r2SCAN+rVV10 predicts that SiCl4 adsorbed on Si(100)-(2×1) with two H per dimer, one on each dimer atom (slab cell with a surface area of 1.18 nm²) has a closest approach of the molecule's Si to any surface H atom of 3.13 Å.